tetragonal GeO2, Tc(Ge), charge +1, spin 1, about C2h symmetry, nucleus: Ge with 6 O at 1.87 to 1.95 Å, 3.48 Å from the atom with the most spin, mean of 2 alike by HSE06 (remark: the ground state is unsure; the isotropic part lacks core polarization) → isotropic ⁷³Ge hyperfine constant -2.45 MHz, uniaxial part (A∥ − A_iso)/2 of the Ge-73 hyperfine tensor -0.20 MHz